DFT results

BEEF-vdW gives C30H16N9 in P-1 a maximum local spin moment of 0.079 μ_B.